Simulation summary

[r²SCAN] Au3 Cu1 Sn4 (P-3m1, trigonal): DOS within ~0.4 eV of E_F = 0.353 states/eV per atom
[GGA-PBE] Bi1 Lu2 Pt2 Sb1 (11-20) (R3m, rhombohedral), 9.2 Å film (remark: doubtful: the gap is so narrow that the bands may be crossed or inverted): calculated band gap E_g = 0.1 eV